Computed values

We ran PBEsol on copper diffusion along the Σ5 (210)[001] symmetric tilt grain boundary in fcc aluminum (remark: the same calculation in r2SCAN missed its lab check) and found that its energy of substitutional Cu relative to the lowest-energy Cu configuration there is 0.31 eV, its energy of the Cu–vacancy complex on Al sites above the most stable Cu configuration there is 0.46 eV and its energy of interstitial or interstitialcy Cu above the most favourable Cu configuration there is 0.00 eV.